First-principles data

| formula | space group | theory | calculated difference between the minimum direct gap and the fundamental gap with the TASK functional [eV] |
|---|---|---|---|
| GaGeTe | R-3m | TASK | 0.00 |
| Al1 F6 Li1 Rb2 | P-3m1, no. 164 | TASK | 0.00 |
| F6 Ga1 K1 Mg2 | R3m, no. 160 | TASK | 0.04 |
| Pd1 Rb4 Sb2 Zn1 | C2/m, no. 12 | TASK | 0.00 |
| KTaS3 | Cmc21 | TASK | 0.00 |
| Li4 S4 Sn1 | P42/nmc, no. 137 | TASK | 0.00 |
| Li3TaS4 | P42/nmc | TASK | 0.00 |
| Ba3 Nb2 O9 Sr1 | P321, no. 150 | TASK | 0.09 |
| F4 Np1 | I422, no. 97 | TASK | 0.17 |
| Ba3 O9 Ra1 Ta2 | P321, no. 150 | TASK | 0.02 |
| Ag6 Al2 Ge2 O9 | P1, no. 1 | TASK | 0.12 |
| B2 Ca1 O4 | Aea2, no. 41 | TASK | 0.05 |
| Ag4 O4 S1 | I-4, no. 82 | TASK | 0.02 |
| F3 Y1 | P63/mmc, no. 194 | TASK | 0.11 |
| Al2 Ba1 O4 | P6322, no. 182 | TASK | 0.14 |
| F6 Ga1 Li1 Rb2 | Fm-3m, no. 225 | TASK | 0.00 |
| F6 Ga1 Rb2 Sc1 | Fm-3m, no. 225 | TASK | 0.00 |
| LiLaSi2O6 | C2/c | TASK | 0.03 |
| Al1 F7 Hf1 | P21, no. 4 | TASK | 0.01 |
| As2 Ge1 Zn1 | Pm, no. 6 | TASK | 0.00 |
| Al1 N2 V1 | P63/mmc, no. 194 | TASK | 0.40 |
| LiSi4C2N3 | C2221 | TASK | 0.16 |
| Cd1 Mg1 Te2 | R3m, no. 160 | TASK | 0.00 |
| B2 O3 | Fdd2, no. 43 | TASK | 0.17 |
| Li3 S4 Sb1 | Pmn21, no. 31 | TASK | 0.02 |
| Ag5 Cs1 Te3 | P42/mnm, no. 136 | TASK | 0.00 |
| K2LiGaF6 | Fm-3m | TASK | 0.00 |
| Ag6 Al2 O9 Si2 | P1, no. 1 | TASK | 0.12 |
| Ba3 O9 Th1 Zr2 | P321, no. 150 | TASK | 0.19 |
| C1 N2 Zn1 | I-42d, no. 122 | TASK | 0.02 |
| Cl6 K2 Li1 Lu1 | Fm-3m, no. 225 | TASK | 0.00 |
| half-Heusler ScAuSn | F-43m | TASK | 1.19 |